Computed values

Formula; Symmetry; System; Theory; Result
gallium(III) antimonide; F-43m, no. 216; Sb-site O in the core of the 90° Sb-core Shockley partial, Burgers vector 1/6⟨112⟩, line along ⟨110⟩, glide plane (111), core structure: glide set, with the double-period reconstruction, one defect per 17.3 Å of line; r²SCAN; "nearest-neighbor distance of O at the dislocation core, charge state -1 1.94 Å; q_Löwdin(O) at the dislocation core, defect charge q = -1 -0.68 e; distance of the lowest-energy site from the dislocation core centre, charge state -1 1.1 Å; excess Voronoi volume of its most stable site in the clean dislocation core, for charge state -1 5.1 %"
carborundum; P63mc, no. 186; substitutional O on the C site at the Si core of the basal 90° Shockley partial dislocation, 4H polytype, Burgers vector 1/3⟨1-100⟩, line along ⟨11-20⟩, glide plane (0001), core structure: glide set, with the single-period reconstruction, one defect per 12.3 Å of line; r²SCAN; "distance between oxygen and its closest atom in the bulk, charge +2 2.00 Å; Löwdin partial charge of O in the bulk for the +2 charge state -0.68 e"